First-principles data

TASK run on oxygen interstitial (O_i) in the vicinity of the bixbyite In2O3(001)–amorphous Al2O3 interface, interface 2, 2.7 Å into a-Al2O3, bonds to 1 Al + 1 In + 1 O (q = +2) and to 2 Al + 2 In (q = -2) (remark: one site in one model; one charge is only metastable; the glass itself may hold the carrier; its depth differs with its charge; the same calculation in HSE06 missed its lab check) finished: transition level above valence band of bixbyite In2O3 (+1/0) = 0.34 eV